When Ga2GeO5 [P21/c] is calculated with r²SCAN+rVV10, the formation energy from the elements is -2.0 eV per atom.
We ran r²SCAN on rhombohedral C1 N1 Th2 [#166] and found that its formation energy from the elements is -1.1 eV per atom.